With r2SCAN, we obtain for YHSe (P6̄m2, hexagonal) a ΔHf of -1.66 eV atom⁻¹. Calculations on Ag2MgGeO4 (I-4) with r2SCAN yield a ΔHf of -1.48 eV atom⁻¹. With r2SCAN, we obtain for hexagonal WC (P-6m2) a ΔHf of -0.18 eV atom⁻¹. When WC (P-6m2) is measured, the formation enthalpy is -9.1 kcal/mol (hexagonal). With r2SCAN, we obtain for HfCs₂Ge₃O₉ (P6₃/m, hexagonal) a ΔHf of -2.34 eV atom⁻¹. With r2SCAN+rVV10, we obtain for NbS₈P₂ (Cmce, orthorhombic) a ΔHf of -0.52 eV atom⁻¹. Calculations on RhHgF₆ (R3̄, rhombohedral) with r2SCAN yield a ΔHf of -1.68 eV atom⁻¹. Calculations on Ag2InBS4 (I-4) with r2SCAN yield a ΔHf of -0.45 eV atom⁻¹. With r2SCAN+rVV10, we obtain for Ca₂SrAs₂ (P3̄m1, trigonal) a ΔHf of -1.40 eV atom⁻¹.